Calculated properties

When Cu2HgSnTe4 (I-42m) is calculated with DFT-PBEsol, the E_f is -0.1 eV per atom.
When Ga2Se5 (C2/m) is calculated with DD-r²SCANH with spin-orbit coupling, the Eg^dir − Eg (DD-r2SCANH) is 0.33 eV.
We ran r²SCAN+rVV10 on the (331) surface of Al16Ru7Sc6 (Fm-3m) and found that its surface energy γ is 2.0 J m-2.
We ran optB86b-vdW on BaCu (P6_3/mmc) and found that its cell volume per atom is 34 Å^3/atom.
When the (001) surface of GeNbSb (P4/nmm) is calculated with the study of adsorption in HSE06 (starting from r²SCAN's structures), the hybrid-DFT (HSE06) adsorption energy for *H is 0.14 eV.
We ran r²SCAN+rVV10 on Na2MgCl4 (Pbam) and found that its cell volume per atom is 22 Å^3/atom.
We ran r²SCAN+U on Co3Ni8O32P8Sn (P1) and found that its calculated Eg (with SOC) is 2.39 eV.
We ran the study of adsorption in HSE06+D4 (starting from r²SCAN's structures) on the (30-1) surface of Be2Ge2AsP3 (C2) and found that its ΔE_ads of O (HSE06-D4) is -0.26 eV.
When BiO4Sc (Cmmm) is calculated with DFT-r2SCAN, the degree of elongation of the equilibrium particle shape is 1.46, the Wulff shape flatness is 1.04, the surface area fraction of the dominant form on the equilibrium crystal shape is 69 %, the mean specific surface energy of the Wulff polyhedron is 0.819 J m-2, the ΔEf (5 nm particle) is -2.044 eV per atom and the particle sphericity from the Wulff construction is 0.84.
We ran r²SCAN+rVV10 on CoHg8Se12Zn3 (P1) and found that its magnetization M is 0.0 μB/atom.
We ran DFT-r2SCAN on the (103) surface of Ga2Pd2Sr (P4/nmm) and found that its surface energy γ is 0.9 J m-2.
When PbSe4Tm2 (I-42d) is calculated with r²SCAN+rVV10, the cell volume per atom is 24 Å^3/atom.